DFT results

When a free-standing 2D crystal of monoclinic ZrSnSe4 (No. 11) (1 monolayer) is calculated with HSE12s, the electron affinity is 5.13 eV.
We ran PBEsol on Sr2NbO4 (I4/mmm) and found that its mean atomic volume is 14.3 Å3/atom.